Computed values

| Compound | System | Theory | Remark | Longitudinal sound speed along c at open circuit [km/s] |
|---|---|---|---|---|
| wurtzite Al0.83Sc0.17N with Gd on 4.17% of the cation sites | stress-free, one quasi-random Al38Sc8Gd2N48 cell | DFT-LDA | - | 9.02 |
| lanthanum-doped wurtzite AlN (33.3% of cation sites) | (0001) film, equibiaxial strain +2%, one SQS realization, cell contents Al32La16N48 | DFT-LDA | not checked against measurements | 6.96 |
| AlN (wurtzite), Be content 12.5% and Sn content 12.5% of cation sites | fully relaxed, single Al36Be6Sn6N48 SQS | r2SCAN meta-GGA | - | 9.65 |
| magnesium-doped wurtzite ZnO (33.3% of cation sites) | (0001) film, equibiaxial strain -2%, one SQS realization, cell contents Zn32Mg16O48 | DFT (PBEsol) | not checked against measurements | 7.16 |
| boron-doped wurtzite AlN (8.33% of cation sites) | (0001) film, equibiaxial strain +3%, one SQS realization, cell contents Al44B4N48 | DFT (PBEsol) | not checked against measurements | 10.26 |
| wurtzite AlN with Mg on 25% of the cation sites and V on 12.5% of the cation sites | stress-free, one quasi-random Al30Mg12V6N48 cell | HSE06 hybrid DFT | - | 9.16 |
| Zn,O-codoped wurtzite Al0.75Sc0.25N with 8.33% of the cation sites occupied by Zn and 8.33% of the anion sites by O | fully relaxed, single Al32Sc12Zn4N44O4 SQS | r2SCAN meta-GGA | - | 8.88 |
| GaN (wurtzite), Mg content 12.5% and Ge content 12.5% of cation sites | fully relaxed, single Ga36Mg6Ge6N48 SQS | DFT-LDA | not checked against measurements | 7.98 |